Computed values

## amorphous In-Ga-Zn oxide (In:Ga:Zn = 5:1:3), In atom (bonded to 5 O; to 6 O without the defect; 2.63 Å from the defect) at an O vacancy (charge +2; the missing O was bonded to 3 In; nearest metals In at 2.3 Å, In at 2.6 Å, In at 2.6 Å, Zn at 2.9 Å and In at 2.9 Å)
r2SCAN meta-GGA results
remark: not checked against measurements; a learned potential made the glass; without the cell's charged background, about 0.2 eV higher per unit of positive charge; with the core hole its sign may differ
initial-state chemical shift of the In 1s binding energy from its mean in the defect-free film: 0.26 eV
initial-state In 1s core-level shift (CLS) from the same atom's binding energy in the pristine structure: 0.30 eV

## clean Pt(111), one impact of a neutral 14.3 eV Xe atom, 45° off normal, 0 K slab, initial line of flight 1.30 and 0.93 Å from two Pt atoms of the top layer, depth z positive into the slab from the outermost host atom
r²SCAN molecular dynamics results
remark: one trajectory, not a mean
nearest-neighbor distance d_NN of the projectile at 1.3 fs: 4.44 Å
nearest-neighbor distance d_NN of the projectile at 16.5 fs: 3.90 Å
nearest-neighbor distance d_NN of the projectile at 30.6 fs: 3.45 Å
nearest-neighbor distance d_NN of the projectile at 44.8 fs: 3.07 Å
nearest-neighbor distance d_NN of the projectile at 59 fs: 2.80 Å
nearest-neighbor distance d_NN of the projectile at 73.6 fs: 2.38 Å